DFT results

| Compound | Symmetry | Case | Functional | Remark | Result |
|---|---|---|---|---|---|
| splitting of an adsorbed N$_2$ molecule into 2 N adatoms on N-precovered Rh(111), initial N coverage 6.0 nm⁻² | - | 1.01 nm² cell | harmonic transition-state theory on rev-vdW-DF2 | this method missed its lab check on clean surfaces' barriers; the layer has a lower arrangement that the search missed | log10 of the forward rate constant in s⁻¹ (200 °C) -20.1; log10 of the forward rate constant in s⁻¹ (300 °C) -14.6; log10 of the forward rate constant in s⁻¹ (400 °C) -10.7; log10 of the reaction probability per collision from the gas (300 °C, if the layer doesn't block it) -25.2 |
| orthorhombic CaSi | Cmcm | - | PBEsol + defect scattering theory | not checked against measurements | residual resistivity per at.% of excess Ca (dilute limit, with Si vacancy as the compensating defect) 87.2 μΩ cm |
| clean NiSi(010) (Pnma setting, b the shortest axis) | - | reaction HfCl4 → HfCl3* + Cl* (with further changes of bonds), 1.13 nm² cell, gas at 10 Pa | transition-state theory on optB88-vdW//r²SCAN+rVV10 | r2SCAN+rVV10 missed its lab check on sticking probabilities; other bonds change too; the product is barely a minimum; the slab has a lower form | log10 of the reverse rate constant in s⁻¹ (250 °C) 12.1 |
| 6-cation-layer unsupported (001) slab of anatase TiO$_2$ (space group I41/amd) | - | 2×2 cell, with 8 H2O taken up on each face per 57 Å² cell | PBEsol on r²SCAN+rVV10 geometries | the same calculation in r2SCAN+rVV10 missed its lab check | surface energy (mean of both faces, relative to the crystal and free H2O at 0 K) -0.94 J/m²; energy change from the bare film (per H2O taken up, negative if favorable) -0.907 eV |
| alpha-quartz SiO$_2$ | - | V$_\text{Si}$, net spin 1 μB at charge -1 and 0 μB at charge -2, in a metastable form at charge -2 | DD-r²SCAN | one charge is never the lowest (negative U); one vibration describes it poorly; such barriers missed their lab check, and real ones can be far lower | Marcus capture barrier (electron capture at charge -1) 1.31 eV |
| 1.85 at.% Ge-substituted Si (Fd-3m, impurity density 9.2×10²⁰ cm⁻³) | - | periodic array of neutral dopants, at the undoped r2SCAN lattice, no spin-orbit coupling | DFT-r2SCAN | not checked against measurements | dopant scattering potential for electrons (rms matrix element times cell volume, between states 1.09 Å⁻¹ apart and 0.14 eV from the band edge) 10 eV Å³ |
| bixbyite In$_2$O$_3$ | - | (V$_\text{O}$–H$_\text{i}$) defect complex, net spin 1 μB at charge +2 and 0 μB at charge +1, in a metastable form at charge +2 | DFT-r2SCAN | one charge is never the lowest (negative U); the pair isn't bound at some charges; from an extrapolated curve; such values missed their lab check | relaxation energy (charge +2, from the geometry of charge +1) 2.58 eV; relaxation energy (charge +1, from the geometry of charge +2) 1.36 eV |
| wurtzite GaN with B on 4.17% of the cation sites | - | stress-free, one quasi-random Ga46B2N48 cell | r²SCAN+rVV10 | - | mean Bader charge of Ga 1.67 e; mean Bader charge of B 2.20 e; mean Bader charge of N -1.69 e |
| polar orthorhombic (Pca21) Hf0.5Zr0.5O2 with Gd on 6.25% of the cation sites and compensating vacancies on 1.56% of the O sites | - | (111) film at 0% biaxial strain, one quasi-random Hf15Zr15Gd2O63 cell, uniform polarization reversal through the tetragonal structure | r²SCAN+rVV10 | this method missed its lab check; real films switch at far lower fields | intrinsic coercive field from the path's steepest slope (forward) 10.8 MV/cm; intrinsic coercive field from the path's steepest slope (backward) 8.2 MV/cm |
| m-HfO$_2$(001)/a-SiO$_2$ heterostructure | - | O atom (bonded to 1 Si at 1.57 Å and 1 Hf at 1.94 Å with an angle of 162°; 2.8 Å from the defect's centre; 0.7 Å into the amorphous SiO2 from the interface) at an O vacancy (charge 0; 1.8 Å into the monoclinic HfO2 from the interface) in a stack | PBEsol ΔSCF on HSE06 geometries | atoms' shifts narrowly missed their lab check; one small model of the interface; includes this model's interface dipole | core-level O 1s binding-energy shift (relative to the mean line inside the monoclinic HfO2 without the defect) -0.11 eV; initial-state part of the O 1s shift (relative to the mean line inside the monoclinic HfO2 without the defect) -0.82 eV; final-state (screening) part of the O 1s shift (relative to the mean line inside the monoclinic HfO2 without the defect) 0.71 eV |
| gas-phase reaction [Au(triaz)]2 → 2 Au(triaz) | - | triaz: 1,3-diisopropyltriazenido | a collision-limit estimate on ωB97M(2)//PBE0-D3(BJ) | not checked against measurements | log10 of an upper bound on the high-pressure rate constant in s⁻¹ (200 °C) -30.4; log10 of an upper bound on the high-pressure rate constant in s⁻¹ (300 °C) -21.3; log10 of an upper bound on the high-pressure rate constant in s⁻¹ (400 °C) -15.0 |
| polar orthorhombic (Pca21) Hf$_{0.5}$Zr$_{0.5}$O$_2$ with Ca on 3.12% of the cation sites and compensating vacancies on 1.56% of the O sites | - | (111) film at -3% biaxial strain, one quasi-random Zr16Hf15CaO63 cell, lowest unconstrained path found for polarization reversal in 32 formula units | DFT-r2SCAN | not checked against measurements | switching barrier 24.0 meV per formula unit |
| perovskite-structured SrHfO$_3$ | - | (110) film at +2% biaxial strain, space group Pnma, pseudocubic axes a ≤ b, single domain at 0 K and fixed strain | r²SCAN+rVV10 with PBEsol's Born charges and ε∞ | not checked against measurements | permittivity between fields of ±1 MV/cm (normal to the film) 26.7; polarization induced by 1 MV/cm (normal to the film) 2.27 μC/cm²; energy density stored at 1 MV/cm (normal to the film) 1.14 J/cm³ |
| gaseous MoOS2 | - | name: oxodisulfidomolybdenum | binary-encounter-Bethe (BEB) theory on Hartree-Fock orbitals with an ωB97M-V threshold | not checked against measurements; Hartree-Fock's electronic state may differ from DFT's | electron-impact ionization rate coefficient (Maxwellian electrons, kT = 2 eV) 4.6e-16 m³/s; electron-impact ionization rate coefficient (Maxwellian electrons, kT = 3 eV) 3.5e-15 m³/s; electron-impact ionization rate coefficient (Maxwellian electrons, kT = 5 eV) 2.1e-14 m³/s; electron-impact ionization rate coefficient (Maxwellian electrons, kT = 10 eV) 9.8e-14 m³/s |
| bare Mo(110) surface | - | reaction Si(nPr)(OMe)3 → SiC5H13O2* + CH2O* + H* (in which further bonds part too; Si(nPr)(OMe)3 = trimethoxy(propyl)silane), 1.12 nm² cell | optB88-vdW//r²SCAN+rVV10 | not checked against measurements; other bonds change too | reaction energy (from the separated reactants to the adsorbed products, with the surface annealed) -2.95 eV |
| TiO$_2$ (anatase, 8 f.u.) with Ti partially replaced by 2 Sc and 1 W | - | lowest arrangement found, stress-free, space group Cm | DFT (LDA) | not checked against measurements | calculated band gap 2.13 eV |
| O_i near the interfaces of HfO$_2$ with a SiO$_2$ interlayer on Si(110) | - | 0.7 Å into the amorphous SiO2 from interface 3, the second interface of SiO2 with HfO2, bonded to 1 Hf + 1 O at charge 0, bonded to 3 Hf at charge -2 | HISS | one site in one model; one charge is only metastable; a lower state of another sort isn't counted; the defect moves or rebonds away from this site; its depth differs with its charge; the same calculation in HSE06 missed its lab check | transition level above valence band of Si (0/-2) -1.19 eV; transition level above valence band of Si (-1/-2) -1.36 eV |
| amorphous-phase Y$_2$O$_3$ | - | reaction Y-O + HF → Y-F + H-O of one molecule with one Y-O bond, at one 2.32 Å bond picked for a low transition state, with the attacked Y bonded to 6 O, and the leaving O to 3 Y at angles of 96° and 131° to the bond | r²SCAN+rVV10 | a learned potential made the glass; other bonds change too; the molecule falls apart with no barrier | zero-point correction to the reaction energy (from the free gas and the empty glass) 0.11 eV |
| substrate-free ZrO$_2$ film 6 cation layers thick, cut parallel to the (101) plane of the tetragonal P42/nmc crystal | - | indexed on a 3.6 × 3.6 × 5.2 Å cell, bare, doped with 1 Al for Zr and 1 interstitial H per 45 Å² cell, dopants in the second cation layer | r²SCAN+rVV10 | not checked against measurements; the k-mesh can miss a band edge | ionisation energy (face near the dopants) 6.90 eV; ionisation energy (far face) 7.16 eV; electron affinity (face near the dopants) 2.71 eV; electron affinity (far face) 2.96 eV; calculated band gap (counting any surface states) 4.19 eV |
| indium gallium oxide (amorphous, 2 In per 1 Ga) | - | In atom (neighbours O at 2.10, 2.21, 2.22, 2.22 and 2.33 Å; H at 1.88 Å; nearest metal Ga at 3.04 Å; 1.88 Å from the defect) at an O vacancy holding two H (charge 0; as two H on metals; the missing O was bonded to 3 In and 1 Ga; nearest metals Ga at 1.9 Å, In at 2.2 Å, In at 2.3 Å, In at 2.5 Å and In at 3.4 Å) | DFT-r2SCAN | not checked against measurements; a learned potential made the glass; with the core hole its sign may differ | initial-state In 1s binding-energy shift (relative to its element's mean in the defect-free film) 0.55 eV; initial-state In 1s binding-energy shift (relative to the same atom without the defect) 0.06 eV |
| a-InGaZnO$_4$ at a low density of 4.75 g/cm³ | - | O atom (bonded to 3 In and 1 Zn; 2.91 Å from the defect) at interstitial H (charge +1; as a hydroxyl; nearest metals Zn at 2.3 Å, Zn at 2.4 Å, In at 2.6 Å, Zn at 2.7 Å and Ga at 2.9 Å) | DFT-r2SCAN | such values missed their lab check; a learned potential made the glass | quadrupole coupling C_Q of ¹⁷O -3.02 MHz; field-gradient asymmetry η 0.83 |
| the reaction SiBr3I* → SiBr3* + I* on Si-terminated ZrSi2(021) (axes c < a < b) | - | - | optB88-vdW//rev-vdW-DF2 | not checked against measurements | reaction energy (each species adsorbed separately) -1.73 eV |
| ordered inverse spinel Zn$_2$SnO$_4$ | P4$_1$22 | Er$_\text{Zn}$, on the 4c site with 4 O neighbours at a mean 1.99 Å | r²SCAN with HSE06 band edges | a further charge may be stable; this method missed its lab check | highest stable charge 1 e; lowest stable charge 0.00 e |
| non-crystalline In–Ga–Zn oxide with [In]:[Ga]:[Zn] = 2:1:2 | - | In atom (bonded to 5 O and 1 H; to 6 O without the defect; 2.05 Å from the defect) at an O vacancy holding two H (charge 0; as two H on metals; the missing O was bonded to 2 In and 2 Zn; nearest metals In at 2.2 Å, In at 2.2 Å, Zn at 2.6 Å, Zn at 3.1 Å and In at 3.7 Å) | DFT-r2SCAN | such values missed their lab check, which had only other elements; a learned potential made the glass | quadrupole coupling C_Q of ¹¹⁵In 147 MHz; field-gradient asymmetry η 0.42 |
| orthorhombic La$_2$InSi$_2$ | Pbam | r2SCAN structure, axes c < a < b | DFT-r2SCAN | - | ballistic conductance per area (across the (111) plane) 0.293 ×10¹⁵ S/m² |
| bond scission of adsorbed CH2C(O)CHCCHC that gives CHC(O)CHCCHC* and H* on ruthenium (0001) | - | - | optB88-vdW//rev-vdW-DF2 | not checked against measurements | reaction energy (each species adsorbed separately) 0.35 eV |
| non-crystalline In–Ga–Zn oxide with [In]:[Ga]:[Zn] = 2:3:1 | - | O atom (of a hydroxyl; neighbours Ga at 1.90 Å (which has 4 O), Ga at 1.98 Å (3 O); H at 1.003 Å; 1.0 Å from the defect) at interstitial H (charge -1; as a hydroxyl; nearest metals Ga at 2.5 Å, Ga at 2.7 Å, In at 2.8 Å, In at 3.0 Å and Ga at 3.2 Å) | DFT-r2SCAN | such values missed their lab check; a learned potential made the glass; it may ionize in a larger cell; metals trap two of the electrons, and in HSE06 such forms are almost never as stable as charge +1; the sign means little, as η is near 1 | quadrupole coupling C_Q of ¹⁷O 5.46 MHz; field-gradient asymmetry η 0.91 |
| Co(acac) adsorbed on Co(0001) | - | acac: acetylacetonate | r²SCAN+rVV10//rev-vdW-DF2 | the same calculation in rev-vdW-DF2 missed its lab check | formation energy (against Co(s), CH4(g), H2O(g) and H2(g)) 5.34 eV |
| reaction Pt(MeCp)* → Pt* + (MeCp)* on Si-terminated PtSi(011) (axes b < a < c) | - | - | optB88-vdW//rev-vdW-DF2 | this method puts whole depositions too far uphill | reaction energy (each species adsorbed separately) 0.35 eV |
| gaseous TaCl4(OSiH3) | - | name: tetrachloro(siloxo)tantalum | ωB97M-V without VV10//ωB97X-D3(BJ) | not checked against measurements | mean static electronic polarizability 19.4 Å³ |
| AlCl3 on GaN(10-10) with NH2 on all top Ga sites and H on all top N sites, one per site | - | adsorbed as the whole molecule, 1.01 per square nanometre | HSE06-D3//r²SCAN+rVV10 | not checked against measurements; counts from the monomer, though the vapour can be largely dimers | adsorption energy (negative if bound) -3.00 eV |
| amorphous In-Ga-Zn oxide (In:Ga:Zn = 4:2:3) | - | In atom (bonded to 5 O; 3.93 Å from the defect) at an O vacancy holding two H (charge +2; as one H on metal and a hydroxyl; the missing O was bonded to 1 In, 1 Ga and 2 Zn; nearest metals Ga at 1.8 Å, Zn at 2.1 Å, In at 2.5 Å, Zn at 2.9 Å and Zn at 3.5 Å) | HSE06 on r²SCAN geometries | such values missed their lab check, which had only other elements; a learned potential made the glass | quadrupole coupling C_Q of ¹¹⁵In 249 MHz |